Computed values

crystal	space group	functional	electron effective mass m* [mₑ]
monoclinic C4H8F2O6Pb2S2	C2/c, No. 15	r2SCAN+rVV10	2.00
alpha-sodium hexafluoroarsenate	-	r²SCAN	0.98
tetragonal Li4CaN2	I41/amd, No. 141	r²SCAN	0.34
Mg4NiO4(OH)2	P-3m1	r2SCAN+U+rVV10	4.00